r2SCAN meta-GGA predicts that interstitial O in amorphous InGaZnO4 (cooled at 270 K/ps) (charge -2, as an oxide ion, with O bonded to Ga at 1.89 Å, Ga at 1.91 Å, Zn at 1.94 Å) (remark: a learned potential made the glass) has a highest harmonic wavenumber of the defect's atoms, with the host held of 615 cm-1 and a Bader charge of that O of -1.32 e.

HSE06-D3(BJ)//r2SCAN+rVV10 predicts that the reaction O-MoCl4* + AlMe3 → O-MoMeCl3* + AlMe2Cl (ligand swap with a co-reactant; following O-H* + MoCl5 → O-MoCl4* + HCl; the grafted Mo is bonded to one O of the surface) on α-cristobalite SiO2(101) with 4.9 single silanols per nm² (1.63 nm² cell) (remark: not checked against measurements; no saddle was found; the barrier from the intact adsorbed state is unknown) has an overall barrier (largest rise from any state to a later one, desorption included) of 0.24 eV.